Simulation summary

crystal & symmetry & case & theory & remark & result \\
\hline
substitutional C on the S sublattice next to an adjacent V_S in the same S sublayer of unsupported monolayer 2H-WS$_{2}$ & - & - & dielectric-dependent range-separated hybrid r2SCAN & such values missed their lab check & (-/2-) charge transition level above the VBM 2.82 eV; (-/2-) charge transition level below the CBM 0.11 eV; CTL (-1/-2) w.r.t. vacuum -3.61 eV \\
YAG (YAG) & - & B$_{\mathrm{i}}$ defect & G₀W₀@r2SCAN + r2SCAN relaxation energies & a lower state may be missing; the host's gap may be too narrow; not converged with the cell's size; not checked against measurements & (+/0) charge transition level above the VBM 6.19 eV; (0/-) charge transition level above the VBM 6.16 eV \\
HfO2 & Pca21 & interstitial Mo & DD-RSH-CAM & a lower state may be missing; less sure for a partly filled d or f shell; an unsure finite-size correction; this method missed its lab check & (6+/5+) charge transition level above the VBM 1.41 eV; (6+/5+) charge transition level below the CBM 5.69 eV \\
c-boron nitride & - & Fe$_{\mathrm{B}}$ defect, ground-state configuration in each charge state & r²SCAN & not checked against measurements & (+/0) charge transition level above the VBM 1.57 eV; pressure coefficient of the (+1/0) transition level relative to the valence band maximum 16 meV/GPa; pressure derivative of the (+1/0) level depth below the conduction-band minimum -12 meV/GPa \\